DFT results

compound	symmetry	case	method	remark	specific surface energy [J/m²]
Pd$_{3}$Se$_{2}$ (1 0 0) surface	Cmcm	3.6 Å thick film	SOGGA	doubtful: it includes the strain energy of another functional's geometry	0.42